First-principles data

[r2SCAN] Y3ScO6 (R-3), +1% uniaxial strain along [11-20]: c lattice constant = 10.90 angstrom, mass density = 4.783 g cm⁻³, mean nearest-neighbor separation = 2.152 angstrom, minimum first-shell distance around Sc = 2.102 angstrom, d_max from Sc to its first coordination shell = 2.151 angstrom, mean transverse strain ε_trans = -0.318 %